Computed values

compound; space group; theory; remark; magnetization M [μ_B/atom]
Cd2Cr3IrS8; P4332, no. 212; r2SCAN meta-GGA; -; 0.6
Rh2Hf3O9; C2/c, no. 15; r2SCAN meta-GGA; -; 0.0
Ir2Ga; Pbam, no. 55; r2SCAN meta-GGA; -; 0.0
LiNb3O6; P63/mcm; r2SCAN meta-GGA; -; 0.0
ordered TiGa0.5Al0.5; P4/mmm, no. 123; r2SCAN meta-GGA; -; 0.0
Si35C37; P-4m2, no. 115; r2SCAN meta-GGA; -; 0.0
CaSb; P-62m, no. 189; r2SCAN meta-GGA; -; 0.0
W18O53(O2); P-1, no. 2; r2SCAN meta-GGA; -; 0.0
Ta2Cr3Os; P63/mmc, no. 194; r2SCAN meta-GGA; -; 0.0
Ti3Ga2N2; I4/mmm, no. 139; r2SCAN meta-GGA; -; 0.0
Ba7HgTe7; P4/nmm; r2SCAN meta-GGA; -; 0.0
W2SiSe6; Aem2, no. 39; r2SCAN meta-GGA; -; 0.0
Ti3N2Cl2; R-3m, no. 166; r2SCAN meta-GGA; -; 0.0
Cd2Ti4N3; P-3m1; r2SCAN meta-GGA; -; 0.0
Ba2HoInSe5; Cmc21, no. 36; r²SCAN+rVV10; 4f moments left out; 0.0
AgCrTe2; R-3m, no. 166; r²SCAN+rVV10; the magnetic order is undecided; 0.0
Y3Si2N; P4/mbm, no. 127; r2SCAN meta-GGA; -; 0.0
LiBa2GaO4; P3221, no. 154; r2SCAN meta-GGA; -; 0.0
Dy6Ni17Si6; Fm-3m, no. 225; r2SCAN meta-GGA; 4f moments left out; 0.1
InGeTe; R-3m; r²SCAN+rVV10; -; 0.0
Tl4ScIn3S8; Cc, no. 9; r²SCAN+rVV10; -; 0.0
InAl3BN5; P21, no. 4; HSE06 hybrid DFT; -; 0.0
Li2HfN2; P-3m1; r²SCAN+D4; -; 0.0
Ba2CaH6; P-6m2, no. 187; r²SCAN+rVV10; -; 0.0
SrYSc4Ga2Si2S2; Pmmn, no. 59; r2SCAN meta-GGA; -; 0.0
ZrNbNi6; P-6m2, no. 187; r2SCAN meta-GGA; -; 0.0
β-Al2Te3; P21/c, no. 14; r²SCAN+rVV10; -; 0.0
Cs2ZnSnSe4; P2/c; r²SCAN+rVV10; -; 0.0
rock-salt CdSe; -; HSE06 hybrid DFT; -; 0.0
ordered Rb2SrTa1.5Nb0.5O7; Amm2, no. 38; r2SCAN meta-GGA; -; 0.0
Ni2Cu49Ge6; Cm; GGA-PBEsol; -; 0.0
RuIr2Ge7; I4/mmm; r2SCAN meta-GGA; -; 0.0